DFT results

According to revPBE+SOC, the (100) surface of Al3Sn (I4/mmm) (10.6 Å film) has a calculated band gap of 0.00 eV.

According to DFT (LDA), beta-Si3N4(0001) surface (film thickness 7.3 Å) has an electron affinity of 4.19 eV. In the lab, Si3N4 (amorphous) shows an electron affinity of 2.1 eV.

According to rev-vdW-DF2, a nanosheet of paraguanajuatite (Bi2Se3) (thickness 1 layer) has an ionization potential of 6.15 eV.

According to DFT-PBE, LaYNb2O8 (No. 5) has an electron effective mass of 1.27 m_e.

At the DFT-PBE level, neutral antisite Y on the Co sublattice in YIrCoSi2 (No. 119) (25 atoms/cell) shows a density of states within about 0.4 eV of the Fermi level of 0.467 states/eV per atom.

According to DFT-PBEsol, Zr2TiN3(001) surface (No. 139) (film thickness 6.8 Å) (remark: doubtful: it includes the strain energy of another functional's geometry) has a surface energy of 1.38 J/m2.

At the DFT (LDA) level, SnSi2Ge3(11-20) surface (No. 156) (H-passivated thin film, t = 4.1 Å) shows an electron affinity of 3.12 eV.

At the DFT-PBE level, LaIrGe3(100) surface (No. 107) (film thickness 8.9 Å) shows a density of states within about 0.2 eV of the Fermi level of 0.467 states/eV per atom.

According to DFT-PBEsol, ilmenite-type MgGeO3(0001) surface (film thickness 9.2 Å) has a surface energy of 1.03 J/m2.

According to PET-MAD-S 1.6 (machine-learned potential), HfTiGe2Si2(100) surface (No. 5) (film thickness 4.4 Å) has a surface energy of 1.30 J/m2.

According to DFT-PBEsol, LiFeP(100) surface (No. 129) (film thickness 9.1 Å) (remark: doubtful) has a surface energy of 1.87 J/m2.

At the DFT-HSE06 level, β-LiGaO2(100) surface (film thickness 13.5 Å) shows an electron affinity of 3.18 eV.

At the DFT-r2SCAN level, WMoIrCu5 (No. 38) shows a density of 12.53 g/cm³, a mean distance to the nearest neighbour of 2.542 Å, a lattice constant a of 4.269 Å, a lattice constant b of 5.325 Å, a lattice constant c of 9.212 Å and a mean distance from Cu to its 12 nearest neighbours of 2.644 Å.

At the DFT-HSE06 level, ZnTiO3(010) surface (No. 33) (film thickness 7.6 Å) shows an electron affinity of 3.59 eV.

At the DFT-r2SCAN level, Hf2ZrS3Se3 (No. 8) shows a calculated band gap of 0.75 eV.

According to WC, NbW(010) surface (No. 65) (film thickness 9.0 Å) (remark: doubtful: it includes the strain energy of another functional's geometry) has a surface energy of 2.87 J/m2.